monoclinic tantalum diantimonide in C2/m, no. 12, electron transport by r2SCAN with spin–orbit coupling (remark: The undoped crystal's own electrons and holes change the coefficient by 10 μV/K or more up to 10²⁰ per cm³ at 300 K, up to 10²⁰ at 600 K and up to 10²¹ at 900 K, and the second set's often at heavier doping and lower temperature too. Those values hang on the overlap, and on giving electrons and holes the same relaxation time. HSE06 gives these bands no gap) → thermoelectric power (TEP) at 300 K with doping of 1e+18 per cubic centimetre -12 μV K⁻¹, thermoelectric power (TEP) at 300 K with doping of 1e+19 per cubic centimetre -12 μV K⁻¹, thermoelectric power (TEP) at 300 K with doping of 1e+20 per cubic centimetre -19 μV K⁻¹, thermoelectric power (TEP) at 300 K with doping of 1e+21 per cubic centimetre -27 μV K⁻¹
monoclinic Cu2HgGeSe2S2 in C2, no. 5, electron transport by r2SCAN with spin–orbit coupling (remark: The undoped crystal's own electrons and holes change the coefficient by 10 μV/K or more up to 10¹⁸ per cm³ at 300 K, up to 10¹⁹ at 600 K and up to 10¹⁹ at 900 K, and the second set's often at heavier doping and lower temperature too. Those values hang on the gap, and on giving electrons and holes the same relaxation time. r2SCAN usually makes a gap too narrow. HSE06 gives these bands a gap of 0.74 eV) → peak thermoelectric power factor per relaxation time at 300 K for a thermopower magnitude of 100 μV/K or more 0.62 ×10¹⁰ W/(m K² s), peak thermoelectric power factor per relaxation time at 600 K for a thermopower magnitude of 100 μV/K or more 2.4 ×10¹⁰ W/(m K² s)
triclinic Cs3MnO3 in P-1, no. 2 by r2SCAN meta-GGA → energy above the hull (EAH) 0.0 meV per atom, energy of cohesion 3.62 eV atom⁻¹, crystallographic density Dx 5.05 g/cm³
trigonal WMo2Te6 in P3m1, no. 156 by r2SCAN+rVV10 (remark: has imaginary modes) → maximum imaginary frequency in the phonon spectrum (given as negative) -8 cm^-1, maximum phonon wavenumber 293 cm^-1
InSb2Te4 in R-3m by PBEsol with spin–orbit coupling → Tc (μ* = 0.10) 6.4 K, Tc (μ* = 0.16) 4.2 K
tetragonal Mg2ZnMoN4 in I-42m, no. 121 by r2SCAN meta-GGA → maximum phonon wavenumber 882 cm^-1, average phonon wavenumber 406 cm^-1, equivalent Debye temperature for the first phonon frequency moment 779 K, maximum phonon gap 89 cm^-1, vibrational zero-point energy 75.5 meV per atom, specific heat capacity at constant volume cV (T = 298 K) 0.539 J g⁻¹ K⁻¹
monoclinic Ba2ZnSbN in P21/m, no. 11 by r2SCAN+rVV10 → per-axis rms displacement of Ba atoms from equilibrium at 0 K 0.040 Å, per-axis rms displacement of Zn atoms from equilibrium at 0 K 0.046 Å, per-axis rms displacement of Sb atoms from equilibrium at 0 K 0.040 Å, per-axis rms displacement of N atoms from equilibrium at 0 K 0.070 Å
tetragonal lithium tellurate in P4122, no. 91, 600 K by r2SCAN meta-GGA → third- to second-order force ratio F3/F2 in percent at classical thermal displacements 21, 4ph percentage of the scattering rate of heat-carrying modes 11, off-diagonal contribution to lattice thermal conductivity in percent 30
C6H6CaCl2N2O in Pc by r2SCAN and r2SCAN+rVV10 (remark: signs depend on the cell's orientation) → electronic term of the EO tensor element r33 -0.67 pm/V, electronic term of the EO tensor element r62 -0.21 pm/V, electronic term of the EO tensor element r31 0.21 pm/V, electronic term of the EO tensor element r53 0.17 pm/V, electronic term of the EO tensor element r42 0.13 pm/V, electronic term of the EO tensor element r51 0.07 pm/V
Ca2Nb2O7 in P21, electrons by r2SCAN with spin–orbit coupling → thermoelectric power (TEP) at 300 K with doping of 1e+18 per cubic centimetre -570 μV K⁻¹, thermoelectric power (TEP) at 300 K with doping of 1e+19 per cubic centimetre -373 μV K⁻¹, thermoelectric power (TEP) at 300 K with doping of 1e+20 per cubic centimetre -183 μV K⁻¹, thermoelectric power (TEP) at 300 K with doping of 1e+21 per cubic centimetre -72 μV K⁻¹
baghdadite (Ca3ZrSi2O9) by r2SCAN meta-GGA → specific heat capacity at constant volume cV (T = 298 K) 0.652 J g⁻¹ K⁻¹
trigonal CaCd2Sb2 in P-3m1, no. 164 by r2SCAN+rVV10 → mean vibrational wavenumber of the Ca sublattice 141 cm^-1, mean vibrational wavenumber of the Cd sublattice 88 cm^-1, mean vibrational wavenumber of the Sb sublattice 107 cm^-1